Aurivillius-phase SrBi2Ta2O9 (Cmc21), Au on Bi's site | r²SCAN with HSE06 band edges (remark: such peaks were too low in GaN) | emission peak if radiative (hole capture at charge -2): 0.97 eV
triclinic ordered GeSe₀.₇₅S₀.₂₅ (P-1, no. 2), tungsten atom occupying a germanium lattice site (WGe), ordered alloy, Wyckoff position 2i with 1 S and 2 Se neighbors at an average distance of 2.53 Å | r²SCAN+rVV10 with HSE06 band edges (remark: a charge may not be stable; such peaks were too low in GaN) | emission peak if radiative (hole capture at charge -1): 0.60 eV
GaAlSb2 (P-4m2), Br on Sb's site, an ordered alloy | r²SCAN+rVV10 with HSE06 band edges (remark: a charge may not be stable; such peaks were too low in GaN) | emission peak if radiative (hole capture at charge +1): 0.45 eV
orthorhombic Si₂CN₄ (Aea2, no. 41), zirconium atom occupying a carbon lattice site (ZrC) | r²SCAN with HSE06 band edges + a polaron self-interaction correction (remark: such peaks were too low in GaN) | emission peak if radiative (electron capture at charge +1): 3.03 eV
1T-HfS₂ (P-3m1, no. 164), cobalt interstitial (Coᵢ) | r²SCAN+rVV10 with HSE06 band edges (remark: a lower state may be missing; such peaks were too low in GaN) | emission peak if radiative (electron capture at charge +2): 0.96 eV
ordered Hf₀.₅Zr₀.₅O₂ (P-1, no. 2), palladium atom occupying a hafnium lattice site (PdHf), alloy with an ordered atomic arrangement | r²SCAN with HSE06 band edges (remark: a charge may not be stable; such peaks were too low in GaN) | emission peak if radiative (electron capture at charge -1): 1.00 eV
cubic ordered In₀.₂₅Al₀.₇₅P (P-43m, no. 215), palladium interstitial (Pdᵢ), alloy with an ordered atomic arrangement | r²SCAN with HSE06 band edges (remark: a lower state may be missing; such peaks were too low in GaN) | emission peak if radiative (electron capture at charge +1): 1.91 eV
monoclinic Al₇BN₈ (Cm, no. 8), strontium atom occupying a boron lattice site (SrB), alloy with an ordered atomic arrangement | r²SCAN with HSE06 band edges + a polaron self-interaction correction (remark: such peaks were too low in GaN; this method missed its lab check on levels) | emission peak if radiative (electron capture at charge 0): 3.27 eV
luzonite-type Ga₀.₇₅Al₀.₂₅As, titanium interstitial (Tiᵢ), alloy with an ordered atomic arrangement | r²SCAN with HSE06 band edges (remark: a lower state may be missing; such peaks were too low in GaN) | emission peak if radiative (electron capture at charge +2): 1.07 eV
cubic ordered Mg₀.₁₂₅Zn₀.₈₇₅Se (F-43m, no. 216), arsenic atom occupying a magnesium lattice site (AsMg), alloy with an ordered atomic arrangement | r²SCAN with HSE06 band edges (remark: such peaks were too low in GaN) | emission peak if radiative (hole capture at charge 0): 1.03 eV
Al8SbAs7 (F-43m), Pd on Al's site, an ordered alloy, on the 16e site with 3 As + 1 Sb neighbours at a mean 2.49 Å | r²SCAN with HSE06 band edges (remark: a lower state may be missing; such peaks were too low in GaN) | emission peak if radiative (hole capture at charge -1): 0.88 eV
MgAl2O4 spinel (Fd-3m), interstitial Zn | r²SCAN with HSE06 band edges (remark: a lower state may be missing; such peaks were too low in GaN) | emission peak if radiative (hole capture at charge 0): 4.03 eV
B4C (Cm), Cl on C's site, on the 2a site with 4 B neighbours at a mean 1.56 Å | r²SCAN with HSE06 band edges (remark: an unsure finite-size correction; such peaks were too low in GaN) | emission peak if radiative (electron capture at charge +3): 1.82 eV
orthorhombic ordered Mg₀.₅Zn₀.₅O (Pmc2₁, no. 26), lead atom occupying a zinc lattice site (PbZn), alloy with an ordered atomic arrangement | r²SCAN with HSE06 band edges (remark: such peaks were too low in GaN) | emission peak if radiative (hole capture at charge 0): 1.36 eV
cubic ordered Ga₀.₂₅Al₀.₇₅P (P-43m, no. 215), ruthenium atom occupying an aluminum lattice site (RuAl), alloy with an ordered atomic arrangement | r²SCAN with HSE06 band edges (remark: such peaks were too low in GaN) | emission peak if radiative (hole capture at charge 0): 0.96 eV
ZrSiO4 (I41/amd), Er on Si's site | r²SCAN with HSE06 band edges + a polaron self-interaction correction (remark: such peaks were too low in GaN; this method missed its lab check on levels) | emission peak if radiative (electron capture at charge 0): 3.04 eV